Calculated properties

[RPBE] Ni at the (11-22)[1-100] symmetric tilt grain boundary in hcp Ru, 1.06 solute atoms per nm² (remark: the same calculation in r2SCAN missed its lab check): segregation energy from its most stable site in bulk Ru (negative if bound) (most stable site) = -0.16 eV